compound & space group & lab value & theory & remark & result \\
\hline
wurtzite CdS & P63mc & static permittivity = 8.9 (300 K) & DFT-PBEsol & doubtful & static dielectric constant 9.6 \\
Zn4Se3S & #215 & - & PET-OMat-S (machine-learned potential) & - & energy of mixing from ZnS and ZnSe in the F-43m structure 7.220 meV/atom \\
scandium tantalum oxide (Sc3TaO7) & #20 & - & DFT-PBEsol & - & formation energy -3.37 eV per atom \\
fluorite CdF2 & - & - & vdW-DF & - & hole mass (harmonic mean over directions) 2.801 m_e \\